Calculated properties

a-SiO2 slab with 4.1 surface OH per nm², MoO2Cl2 adsorbed on a full inhibitor layer of bis(dimethylamino)dimethylsilane (bound by SiMe2(NMe2)2 + H* → SiC4H12N* + C2H7N; 2.1 per nm²), 1.45 nm² surface unit cell
functional: r2SCAN+rVV10
remark: not checked against measurements; one patch of a glass that a learned potential made; the slab has a lower form
E_ads of the molecule (negative = bound): -0.91 eV

one W atom on free-standing monolayer 1H-MoS2 with two neighbouring S vacancies in the upper face
functional: rev-vdW-DF2 on r2SCAN+rVV10 geometries
remark: not checked against measurements; from below, a trap on the path costs more to leave; assumes that the spin changes freely; leaving the opening costs more
Eb(top→bottom) through the sheet, referenced to the landing site: 2.94 eV

bond scission in a free OCH2CF3 molecule to form CF3 and HCHO, parent molecule: 2,2,2-trifluoroethoxyl radical
functional: CCSD(T)//ωB97X-D3(BJ)
remark: not checked against measurements
BDE(0 K): 0.77 eV

CH3C(CH2)N* → CH3CN* + CH2* on Cu(111)
functional: rev-vdW-DF2
remark: not checked against measurements
ΔE_rxn (species adsorbed separately): 1.09 eV

the product complex of the gas-phase abstraction VOCl3 + H → VOCl2 + HCl, doublet
functional: PBE0-D3(BJ)//ωB97X-D3(BJ)
remark: not checked against measurements
relative enthalpy ΔH at 298 K (isolated reactants taken as zero): -171.8 kJ mol⁻¹

amorphous indium gallium oxide with an atomic In:Ga ratio of 3:1, O atom (bonded to 2 In and 1 Ga; 3.94 Å from the defect) at an O vacancy (charge 0; the missing O was bonded to 3 In; nearest metals In at 1.8 Å, In at 2.2 Å, In at 2.3 Å, In at 2.8 Å and Ga at 3.8 Å)
functional: r2SCAN meta-GGA
remark: not checked against measurements; a learned potential made the glass; with the core hole its sign may differ
initial-state chemical shift of the O 1s binding energy from its mean in the defect-free film: 0.15 eV
initial-state O 1s core-level shift (CLS) from the same atom's binding energy in the pristine structure: 0.05 eV

amorphous indium gallium oxide with an atomic In:Ga ratio of 1:5, In atom (with a share of the trapped electrons; neighbours O at 2.15, 2.15, 2.28 and 2.35 Å; nearest metal In at 2.94 Å; 2.03 Å from the defect) at an O vacancy (charge 0; the missing O was bonded to 2 In and 2 Ga; nearest metals In at 2.0 Å, In at 2.0 Å, Ga at 2.1 Å, Ga at 2.5 Å and Ga at 3.1 Å)
functional: LAK ΔSCF on r2SCAN geometries
remark: not checked against measurements; a learned potential made the glass
In 3d chemical shift in binding energy, referenced to the average of all In sites in the defect-free film: -0.42 eV

vitreous Al2O3, one H2 molecule, deepest energy well in a single cell, centered 2.61 Å from the closest atom of the undisturbed matrix, with a closest contact of 2.32 Å between H and O
functional: rev-vdW-DF2 on r2SCAN+rVV10 geometries
remark: not checked against measurements; a learned potential made the glass
incorporation energy E_inc (free-gas reference, negative means bound): 0.07 eV

amorphous In-Ga-Zn-O (In:Ga:Zn = 3:1:1), H atom (of a hydroxyl; nearest O at 0.979 and 1.87 Å; its O has In at 2.12 Å (which has 5 O), In at 2.31 Å (6 O)) at interstitial H (charge +1; as a hydroxyl; nearest metals In at 2.5 Å, Ga at 2.6 Å, In at 2.7 Å, In at 2.7 Å and In at 2.8 Å)
functional: r2SCAN meta-GGA
remark: such values missed their lab check, which had only other elements; a learned potential made the glass
²H QCC (C_Q): 0.249 MHz
η (EFG): 0.04

(21-30) 180° domain wall in wurtzite Al0.954Sc0.046N, IDB* wall with one kink per 2.5 unit cells, moving by kink propagation, one random alloy configuration with 216 sites
functional: r2SCAN on r2SCAN+rVV10 geometries
remark: not checked against measurements
EDW: 252 mJ/m²

adsorption layer of N(CH3)2 on the (10-11) facet of hexagonal MoSi2 with silicon termination, 1.07 nm² surface supercell
functional: optB88-vdW//rev-vdW-DF2
remark: not checked against measurements; the surface itself rearranges
Ē_f per adsorbate (θ = 3.7 nm⁻², zero of energy: CH4(g), NH3(g), H2(g)): 1.02 eV
Ē_f per adsorbate (θ = 4.7 nm⁻², zero of energy: CH4(g), NH3(g), H2(g)): 1.12 eV
Ē_f per adsorbate (θ = 5.6 nm⁻², zero of energy: CH4(g), NH3(g), H2(g)): 1.31 eV
Ē_f per adsorbate (θ = 6.6 nm⁻², zero of energy: CH4(g), NH3(g), H2(g)): 1.72 eV

Ti(NH3)Cl* → Ti(NH3)* + Cl* on N/Ti-terminated TiN(100)
functional: rev-vdW-DF2
d(Ti–Cl) at the transition state for the bond being cleaved: 4.22 Å
imaginary frequency of the transition state (magnitude, rigid slab): 18 cm^-1
Bader charge on the adsorbate in the transition state (net): 0.11 e
change in forward activation energy on including zero-point energy: -0.01 eV

hexafluoroacetylacetone (enol) adsorbed on bare rutile SnO2(110), molecular adsorption, coverage 0.78 nm⁻²
functional: ωB97M-V//r2SCAN+rVV10
remark: not checked against measurements; depends on the slab's thickness; at best metastable, as a reacted form is lower in r2SCAN+rVV10
adsorption energy E_ads (negative = exothermic): -2.77 eV

PdSi (Pnma, No. 62), missing Pd atom (v_Pd)
functional: RPBE
remark: the same calculation in r2SCAN missed its lab check on diffusion in compounds
effective defect formation energy in the stoichiometric compound at 300 °C: 0.74 eV

initially bare Ge(100), with buckled dimers (p(2×2)), after adsorbing 7.8 Br per nm², reaction HBr(g) → Br(surface) + 1/2 H2(g), 1.28 nm² cell
functional: r2SCAN+rVV10
remark: this method missed its lab check on metals; a rebuilt layer, which a real surface needn't reach
cumulative average reaction energy up to this coverage, starting from zero: -1.17 eV

HfO2:Ca (Pca2₁, 3.12% cation-site substitution, 1.56% of O sites vacant for charge balance), 0% biaxial strain relative to the polar phase's (111) plane, lowest-energy orientation for this phase, one Hf31CaO63 SQS cell
functional: r2SCAN+rVV10
remark: not checked against measurements
short lattice constant of the pseudocubic cell: 5.025 Å
middle pseudocubic lattice parameter: 5.063 Å
max(apc, bpc, cpc): 5.235 Å

the aqueous cleavage of the Sb-O bond of Sb(OH)2-OSb(OH)2 (a cluster model of the native oxide of a III-V compound of Sb) by HF with H3O⁺, 3 further explicit waters, etchant at 1 mol/L, its parts already together, associative path
functional: ωB97M-V/C-PCM//B3LYP-D4
remark: this method missed its lab check
Gibbs free energy of the reactant complex relative to the separated reactants at 25 °C: 40.6 kJ mol⁻¹
G(first intermediate, adduct) − G(separated reactants) at 25 °C: -8.4 kJ mol⁻¹
Gibbs free energy change from the separated reactants to the second intermediate, an adduct, at 25 °C: 11.0 kJ mol⁻¹
Gibbs free energy of the product complex relative to the separated reactants at 25 °C: -13.8 kJ mol⁻¹

reaction Ni(acac)2(g) + 3 H2(g) + 2 SiH4(g) → NiSi2(s) + 5 C2H4(g) + 4 H2O(g), acac: acetylacetonate
functional: optB88-vdW//rev-vdW-DF2
remark: this method missed its lab check, putting depositions too far uphill
ΔE_rxn (electronic): -0.32 eV
Gibbs free energy change at 200 °C for gaseous reactants and products each at 1 bar: -2.27 eV
Gibbs free energy change at 300 °C for gaseous reactants and products each at 1 bar: -2.83 eV
Gibbs free energy change at 400 °C for gaseous reactants and products each at 1 bar: -3.36 eV

InGaZnO4 (amorphous, low density, 5.53 g/cm³), O atom (neighbours Ga at 1.90 Å (which has 4 O), Ga at 1.95 Å (4 O), Ga at 1.98 Å (4 O); 2.73 Å from the defect) at an O vacancy holding one H (charge -1; as H on metal; the missing O was bonded to 1 Ga and 3 Zn; nearest metals Zn at 2.0 Å, Ga at 2.2 Å, Zn at 2.5 Å, Zn at 2.5 Å and Zn at 2.7 Å)
functional: HSE06 on r2SCAN geometries
remark: such values missed their lab check; a learned potential made the glass; it may ionize in a larger cell; metals trap two of the electrons, and in HSE06 such forms are almost never as stable as charge +1
¹⁷O quadrupolar coupling constant C_Q: 5.94 MHz
η (EFG): 0.67

cyclo-CCCH2CCCHCHCH adsorbed on the Al/Ir-terminated IrAl(110) surface
functional: rev-vdW-DF2
nearest-neighbour C_ads–Ir_surf distance: 2.09 Å
nearest-neighbour C_ads–Al_surf distance: 2.18 Å
length of the longest C-C bond within the adsorbed species: 1.55 Å

near-interface Si vacancy in SiO2/Si(111), 0.9 Å into the Si from interface 1, at a site bonded to 1 O + 3 Si, Fermi level at the VBM of Si, against Si
functional: r2SCAN meta-GGA
remark: one site in one model; probably a metastable form; not checked against measurements
E_f (q = 0): 3.27 eV

layered hexagonal (held flat) AlN with Lu on 33.3% of the cation sites, clamped to the wurtzite phase's (0001) plane at -2% biaxial strain, one quasi-random Al32Lu16N48 cell
functional: r2SCAN+rVV10
remark: the same calculation in HSE06 missed its lab check
calculated band gap (counting any defect levels): 2.18 eV

substitutional Al on the Ti site at the 180° domain wall lying in the (100) plane of tetragonal BaTiO3, pseudomorphic to SrTiO3, q = -1, defect coordinates (0.5, 0.5, 0.5) referred to the non-polar parent structure, defect coverage of one per 65 Å² of wall, planar wall displacement
functional: r2SCAN+rVV10
remark: not checked against measurements
ΔE‡ for motion of the undefected domain wall, same area of wall: 0.296 eV

MgO (Fm-3m, No. 225), Li incorporated on the Mg sublattice (Li_Mg)
functional: HSE06 hybrid DFT
Li–O nearest-neighbour bond length for charge 0: 1.96 Å
distance of the Li atom from the lattice site, charge 0: 0.19 Å